| crystal | case | theory | mean Hf bond length inside a domain [angstrom] | mean Zr bond length inside a domain [angstrom] | average length of the bonds formed by Hf at the domain boundary [angstrom] | average length of the bonds formed by Zr at the domain boundary [angstrom] | Hf mean bond length (moving domain wall, transition state) [angstrom] | Zr mean bond length (moving domain wall, transition state) [angstrom] |
|---|---|---|---|---|---|---|---|---|
| (010) 180° DW in polar Pca21-phase Hf0.5Zr0.5O2 | with the tetragonal pattern kept and the polar layers shifted by half a cell, cations ordered in planes that alternate along c, at -2% biaxial strain across the polar axis | r2SCAN+rVV10 | 2.126 | 2.142 | 2.159 | 2.175 | 2.206 | 2.214 |